{"formula": "Y3CuGeS7", "sg": "P63", "case": "CB electrons", "xc": "r2SCAN + spin-orbit coupling", "peak relaxation-time-normalized power factor at 300 K [×10¹⁰ W/(m K² s)]": 14, "peak relaxation-time-normalized power factor at 600 K [×10¹⁰ W/(m K² s)]": 28}
{"formula": "Ag2TcBr4F2", "sg": "P-1", "xc": "r2SCAN+rVV10", "electron density-of-states effective mass [mₑ]": 6.4, "effective density of states in the conduction band at 300 K [per cm³]": 4.1e+20, "E(next same-spin CB) − E(lowest CB) [eV]": 0.66, "hole effective mass [mₑ]": 2.1, "hole DOS mass mdh [mₑ]": 2.8, "valence band effective density of states Nv at 300 K [per cm³]": 1.1e+20}
{"formula": "half-Heusler TiCoSb", "sg": "F-43m", "xc": "revTPSS", "ΔHf [eV atom⁻¹]": -0.67}
{"formula": "2D heterostructure Bi2Te2S/GeBi2Te4", "xc": "r2SCAN+rVV10 with HSE06 band edges", "remark": "this method failed a lab check: barrier for holes", "VBM of the bottom layer relative to the top layer [eV]": 0.259}
{"formula": "lanthanum copper silicide (LaCuSi)", "sg": "P63/mmc", "case": "p-type conduction", "xc": "HSE06 + spin-orbit coupling", "thermoelectric power at 300 K and a carrier density of 1e+21 cm⁻³ [μV K⁻¹]": -6}
{"formula": "CoPt", "sg": "Pmma", "xc": "r2SCAN + spin-orbit coupling", "orbital magnetic moment of cobalt with spins along c [Bohr magnetons]": 0.070, "orbital magnetic moment of platinum with spins along c [Bohr magnetons]": 0.098, "orbital moment μL of Co for spins parallel to the a axis [Bohr magnetons]": 0.073, "orbital moment μL of Pt for spins parallel to the a axis [Bohr magnetons]": 0.099}
{"formula": "BaNd2BeO5", "sg": "P21/c", "xc": "r2SCAN", "polaron mass for holes [mₑ]": 6.7}
{"formula": "stannite CuZn2GaS4", "xc": "r2SCAN", "polaron mass for holes [mₑ]": 1.2}
{"formula": "Pu2(CN2)N2", "sg": "P-3m1", "xc": "r2SCAN", "Pu atomic magnetic moment μ(Pu) [Bohr magnetons]": 3.66}
{"formula": "barium iridium oxide (Ba4IrO6)", "sg": "R-3c", "xc": "r2SCAN", "Ir-site μ_spin magnitude (incl. SOC) [Bohr magnetons]": 0.15}
{"formula": "tetragonal yttrium tetraboride (001)/tetragonal niobium phosphide (001)", "xc": "r2SCAN+rVV10", "remark": "the work of separation and contact potential missed their lab checks", "work of separation [J m-2]": 2.84, "work function of the film minus that of the substrate [eV]": 0.07}
{"formula": "Fe-Co-Ni compound FeCo7Ni2", "sg": "P-1", "xc": "r2SCAN + spin-orbit coupling", "orbital magnetic moment of iron with spins along [4 −3 0] [Bohr magnetons]": 0.062, "orbital magnetic moment of nickel with spins along [4 −3 0] [Bohr magnetons]": 0.046, "Fe orbital moment for magnetization along [0.83 1 −0.62] [Bohr magnetons]": 0.049, "Ni orbital moment for magnetization along [0.83 1 −0.62] [Bohr magnetons]": 0.047}